Calculated properties

Q: What does r2SCAN give for Sc4Ru2CuZn [#166]?
A: The stiffness matrix element C11 is 183 GPa, the stiffness matrix element C12 is 93.0 GPa, the stiffness matrix element C13 is 88.1 GPa, the stiffness matrix element C33 is 188 GPa, the stiffness matrix element C44 is 41.2 GPa and the stiffness matrix element C14 is -6.3 GPa.